DFT results

reaction Rh(acac)(cod)* + O* → Rh(CH3C(O)CHC(CH2)O)(cod)* + OH* on Rh(111), acac: acetylacetonate, cod: 1,5-cyclooctadiene by harmonic transition-state theory on optB88-vdW//rev-vdW-DF2 (remark: the same calculation in rev-vdW-DF2 missed its lab check on barriers) -> log10 of the forward rate constant in s⁻¹ (200 °C, per site at unit coverages) 3.1, log10 of the forward rate constant in s⁻¹ (300 °C, per site at unit coverages) 4.8, log10 of the forward rate constant in s⁻¹ (400 °C, per site at unit coverages) 6.0, log10 of the backward rate constant in s⁻¹ (300 °C, per site at unit coverages) 4.8